Compound & Symmetry & Case & Method & Remark & Result \\
\hline
HNSr & Cmcm & (100) surface plane, 12.9 Å slab & DFT-PBEsol & - & ionisation energy 2.24 eV \\
Cu$_3$Nb$_2$O$_8$ & P-1 & Nb-site vanadium, 1 out of 4 & DFT-HSE06 & not the ground state & DOS within ~0.4 eV of E$_F$ 0.000 states/eV per atom; net spin magnetic moment per cell 6 μ_B; largest on-site spin moment 0.755 μ_B \\
dimagnesium silicate & Fddd & (001) surface plane, 5.4 Å slab & DFT-HSE06 & - & ionisation energy 7.95 eV \\
InNZr$_2$ & R-3m & - & vdW-DF3-opt2 & - & DOS within ~0.2 eV of E$_F$ 0.443 states/eV per atom; mean Fermi velocity ⟨v$_F$⟩ 3.705 10⁵ m/s \\
Ge$_2$InNaO$_6$ & C2/c & O-site N (N$_{O}$) (2-fold site), 1 out of 24 & DFT-HSE06 & doubtful: two programs disagree under PBEsol & largest on-site spin moment 0.681 μ_B \\
Co6BSn2 & Fm-3m & (111) surface, 8.6 Å film & r2SCAN+rVV10 & - & calculated band-gap energy 0.00 eV \\
Ti3Pd4In2 & P-3m1 & (0001) surface, 8.5 Å film & PBEsol+DMFT & - & max. long-lived d moment (PM state) 0.467 μ_B; largest instantaneous d-electron local moment 1.713 μ_B; mass enhancement factor 1.348 \\
Ga$_2$InNi$_2$ & - & slab model of the (10-10) surface, thickness ≈ 11 Å, indices referred to the ordered cell, Pb substituted for the outermost Ga & DFT (LDA) & - & DOS within ~0.2 eV of E$_F$ 0.548 states/eV per atom \\
uranium monoarsenide & Pm-3m & neutral vacancy on the U sublattice (V$_{U}$), 32-atom supercell & DFT-PBEsol & - & DOS within ~0.4 eV of E$_F$ 2.099 states/eV per atom; spin polarization ratio near the Fermi energy 76.66 %; net spin magnetic moment per cell 37.63 μ_B; largest on-site spin moment 2.114 μ_B \\
TaGeSb & P4/nmm & - & DFT-PBEsol & - & volume per atom 18.7 Å^3/atom \\
Cr$_3$Pt$_5$ & Cmmm & - & r2SCAN+rVV10 & - & formation enthalpy -0.30 eV per atom \\
AlPd$_9$V$_2$ & P4/mmm & - & DFT-PBEsol & - & DOS within ~0.4 eV of E$_F$ 0.813 states/eV per atom; spin polarization ratio near the Fermi energy 50.85 %; largest on-site spin moment 0.814 μ_B \\
Br$_2$O$_2$Pb$_4$S & C2/m & (010) surface plane, 8.1 Å slab & DFT-HSE06 & - & mean nearest-neighbour (NN) spacing 2.431 Å; film thickness (nucleus to nucleus) 6.319 Å; minimum interatomic distance 2.135 Å \\
IrV$_3$Zr$_2$ & R-3m & - & DFT-PBEsol & - & elastic stiffness c44 78.19 GPa; Poisson's ratio (Voigt–Reuss–Hill average) 0.337 \\
C$_5$Ti$_6$ & C2/m & - & DFT (LDA) & - & DOS within ~0.4 eV of E$_F$ 0.327 states/eV per atom \\
MgZr3 & R-3m & (11-20) surface, 12.7 Å film & optPBE-vdW & doubtful: it includes the strain energy of another functional's geometry & E$_{surf}$ 1.51 J/m² \\
HfCu4Zn4 & I4/mmm & (100) surface, 8.4 Å film & r2SCAN+SOC & doubtful: it includes the strain energy of another functional's geometry & E$_{surf}$ 1.57 J/m² \\
Cd$_4$SSe$_2$Te & I-42m & - & PET-OMAD-S (machine-learned potential) & - & bulk modulus B$_0$ 49 GPa \\
Se$_4$Sn$_3$ & R-3m & neutral O in an interstitial position (O$_{i}$), 28-atom supercell & DFT-r2SCAN & - & DOS within ~0.4 eV of E$_F$ 0.340 states/eV per atom \\
Br$_4$Cl$_2$Rb$_2$Te & I4/m & (101) surface plane, 12.2 Å slab & PET-OMAD-S (machine-learned potential) & doubtful: the cells may differ in a second way, such as a distortion that only some of them made, so their differences needn't come from the stated change & E$_{surf}$ 0.04 J/m² \\
BaPd6Si4 & P-6m2 & neutral Si interstitial, 33-atom cell & DFT-r2SCAN & - & DOS within ~0.4 eV of E$_F$ 0.375 states/eV per atom \\
CaGaInMg$_5$ & C2/c & - & DFT (LDA) & - & DOS within ~0.4 eV of E$_F$ 0.340 states/eV per atom \\
FeNbRh$_6$ & P4/mmm & neutral antisite Fe on the Nb sublattice (Fe$_{Nb}$), 32-site supercell, all Δμ = 0 relative to the elemental phases & MACE-MPA-0 (machine-learned potential) & - & formation energy 2.00 eV \\
BFe$_2$SiY & I4mm & - & PET-OMat-S (machine-learned potential) & - & lowest zone-centre optic mode frequency (negative when imaginary) 168.1 cm^-1 \\